Computed values

| Compound | Space group | Functional | K_0 [GPa] | measured |
|---|---|---|---|---|
| AlSb (aluminium antimonide) | - | PW91 | 50 | bulk modulus 58 GPa (zincblende) |
| Fe2CoMnNi4 | Pmmm, #47 | SevenNet-0 (machine-learned potential) | 135 | - |
| B2 W0.5Mo0.5 | - | LDA | 313 | - |
| SrTiO3 | R3m | PBE | 129 | SrTiO3 (cubic perovskite, Pm-3m): bulk modulus 173.3 GPa |